First-principles data

* O3 adsorbed on bare diamond(100), with symmetric dimers (2×1), coverage 0.99 per nm², intact: r2SCAN+rVV10 (remark: a lower magnetic state wasn't used) q_ads (Bader, net) -1.18 e, adsorption-induced vacuum level shift 0.31 eV
* Ti(CH3)Cl3(ads) → Ti(CH2)Cl3(ads) + H(ads) on Al-terminated Al3Ti(110) at an H precoverage of 17.1 nm⁻², supercell area of 1.4 nm²: harmonic transition-state theory on r2SCAN+rVV10//rev-vdW-DF2 (remark: the same calculation in rev-vdW-DF2 missed its lab check on clean surfaces' barriers; the search may have missed a lower arrangement of the layer; a lower path may have been missed; any barrier to entering the layer is left out; may be too fast, as any rise to the separated fragments isn't counted) log10 of the probability of reaction per impinging gas molecule at 300 °C, provided the layer does not block it -5.4